Computed values

WC-type molybdenum monocarbide, B incorporated on the C sublattice (B_C), site fraction 1/18 by r2SCAN => density of states within about 0.4 eV of the Fermi level 0.249 states/eV per atom
Au₃Pd₃V₂ (space group #69) by HSE06 => density of states within about 0.4 eV of the Fermi level 0.208 states/eV per atom, spin polarisation near the Fermi level 50.39 %, largest spin moment on one atom 2.490 μB